Calculated properties

Fe2Nb3Pd in P4/mmm by HSEsol → average DOS within approximately ±0.4 eV of the Fermi level 0.628 states/eV per atom, spin polarisation near the Fermi level 21.92 %, highest spin moment of any atom 2.776 μ_B
Ca3CdO4 in Pmmm, -0.5% biaxial strain in the (001) plane by r²SCAN (remark: without LO-TO splitting) → ω_max(Γ) 468 1/cm
CdMgSeTe in R3m, at 1 GPa by r²SCAN → lattice parameter a 4.395 Å, unit cell dimension c 21.58 Å, calculated density 4.737 g/cc, average nearest-neighbor distance ⟨d_NN⟩ 2.665 Å, d_min(Mg–first shell) 2.620 Å, distance from Mg to its farthest first-shell neighbor 2.781 Å
CsPSSe2 in Immm, +1.6% uniaxial strain along [100] by PET-OMAD-S (machine-learned potential) → strain energy 0.674 meV atom⁻¹, applied uniaxial stress (σ > 0 for tension) 0.399 GPa
ClGaS in P21/m by optPBE-vdW → calculated band gap E_g 2.5 eV
Cu2KNaSe2 in P-3m1 by GGA-PBEsol (remark: without LO-TO splitting) → ω_max(Γ) 206 1/cm
NaScS2 in P-3m1 by r²SCAN → m_e* 0.95 m_0
K4CdAs2 in R-3m by GGA-PBEsol → calculated minimum direct band gap 0.756 eV